DFT results

Within ωB97M-V//ωB97X-D3(BJ), gaseous BMe2(NSi2H6) (name: (disilylamino)dimethylborane) (remark: the ion is at best metastable) is found to have a contribution of boron 2p atomic orbitals to the molecular orbital holding the excess electron in the relaxed anion of 43 %, a contribution of hydrogen 1s atomic orbitals to the molecular orbital holding the excess electron in the relaxed anion of 21 %, a contribution of silicon 3p atomic orbitals to the molecular orbital holding the excess electron in the relaxed anion of 12 %, a proportion of the additional electron's orbital in the relaxed negative ion not described by the free atoms' occupied shells of 12 % and an RMS radius of the excess-electron orbital in the relaxed anion of 2.1 Å.